TiHfMoC3 (Imm2, No. 44) was studied in AM05, where its energy of formation equals -0.63 eV/atom.

ZrSe (P63/mmc, No. 194) was studied in SevenNet-0 (machine-learned potential), where its volume equals 20.5 Å³/atom.

Sr6SSe3Te2 (C2/m, No. 12) was studied in HSE06 (remark: doubtful: it includes the strain energy of another functional's geometry), where its energy of formation equals -2.14 eV/atom.

Mg2NBr (R-3m, No. 166) was studied in r2SCAN (remark: without LO-TO splitting), where its top optical phonon equals 449 cm-1.